Computed values

compound  case  functional  interatomic distance of the closest molecule–surface molybdenum–molybdenum pair [Å]  elevation of the precursor's Mo above the highest non-hydrogen atom of the undisturbed layer [Å]  net Bader charge of the adsorbed molecule [e]
pristine Mo(110)  MoCl5 adsorbed on a full inhibitor layer of 2,2,6,6-tetramethyl-3,5-heptanedione (enol) (bound by Hthd → C11H19O2* + ½ H2; 1.3 per nm²), less one molecule per cell,, slab cell with a surface area of 1.54 nm²  r2SCAN+rVV10  2.66  -2.2  -1.97